Simulation summary

Within DFT-PBE, hcp Zn (+2.4% biaxial strain in the (0001) plane, other dimensions held) is found to have an avg. Fermi velocity vF of 13.31 10⁵ m/s, a Drude plasma energy ħω_p averaged over directions of 8.935 eV, an in-plane Drude plasma frequency of 7.807 eV, a Drude plasma frequency for light polarized along c of 10.84 eV, a (ρλ)_avg over directions of 9.516 10⁻¹⁶ Ω m² and a ρλ figure of merit for basal-plane transport of 11.57 10⁻¹⁶ Ω m². Experimentally, unstrained Zn (P63/mmc) has a plasma energy of 10 eV.
AlRuWTi [F-43m] was studied in DFT-r2SCAN, where its N(E) within ~0.2 eV of EF equals 1.099 states/eV per atom, its avg. Fermi velocity vF equals 3.374 10⁵ m/s, its Hill shear modulus equals 60.43 GPa, its VRH-averaged elastic modulus E equals 165.3 GPa, its C11 equals 253.7 GPa and its C12 equals 185.4 GPa.
MgAgAs-type SnAuSc (at 0.5 GPa) was studied in DFT-PBEsol (remark: without LO-TO splitting), where its maximum zone-center phonon frequency (no LO-TO splitting) equals 210 cm^-1.
Within DFT-r2SCAN, ScS [P6_3/mmc] is found to have a C13 of 79.62 GPa, a C33 of 201.7 GPa, a C44 of 88.25 GPa, a Poisson's ratio from the Hill-averaged bulk and shear moduli of 0.234, a longitudinal sound speed in the polycrystalline material of 7.399 km/s and a polycrystalline transverse sound velocity of 4.360 km/s.